First-principles data

Compound & Case & Functional & Remark & Conduction band minimum relative to the vacuum above (at 0.56 of the way from Γ to K) [eV] & Share of the conduction band minimum on layer 1 from the bottom [%] & Share of the conduction band minimum on layer 2 from the bottom [%] & Share of the conduction band minimum on layer 3 from the bottom [%] & Share of the conduction band minimum on layer 4 from the bottom [%] & Share of the conduction band minimum on layer 5 from the bottom [%] \\
\hline
5-layer stack of MoSe₂ in AbA BcB AbA BcB CaC stacking & atomic planes listed from the bottom, A/B/C for anions and a/b/c for cations & HSE06 on r²SCAN+rVV10 geometries & not checked against measurements & -3.976 & 10 & 25 & 39 & 21 & 5 \\